Sb2Pb2O7 (space group Fd-3m) was studied in DFT (r2SCAN), where its lattice parameter along the a axis equals 10.72 Å, its volumetric mass density equals 8.310 g/cc and its mean nearest-neighbour (NN) spacing equals 2.102 Å. Measurements on Sb2Pb2O7 (Fd-3m) find a = 10.4 Å (cubic E8_1).
stannite CFTS was studied in DFT-PBE, where its lattice parameter along the a axis equals 5.484 Å, its lattice constant c equals 10.75 Å, its volumetric mass density equals 4.417 g/cc, its mean nearest-neighbour (NN) spacing equals 2.331 Å, its d_min(S–first shell) equals 2.301 Å and its maximum first-shell S–neighbour separation r_max equals 2.502 Å. As measured, Cu2FeSnS4 (I-42m) has a = 5.443 Å (tetragonal (stannite)) and a density of 4.4 g/cm³ (stannite).
Within DFT (LDA), Mn4Ni3Pd (space group Im-3m) (at 12 GPa) is found to have a lattice parameter along the a axis of 5.610 Å, a volumetric mass density of 9.449 g/cc, a mean nearest-neighbour (NN) spacing of 2.429 Å, a d_min(Mn–first shell) of 2.429 Å, a maximum first-shell Mn–neighbour separation r_max of 2.429 Å and a relative change in volume ΔV/V0 of -5.498 %.
In3GaSe3S (space group P3m1) (-2.4% biaxial strain in the (0001) plane) was studied in PBE+D3(BJ), where its lattice parameter along the a axis equals 3.825 Å, its lattice constant c equals 16.63 Å, its volumetric mass density equals 5.385 g/cc, its mean nearest-neighbour (NN) spacing equals 2.561 Å, its d_min(In–first shell) equals 2.523 Å and its maximum first-shell In–neighbour separation r_max equals 2.783 Å.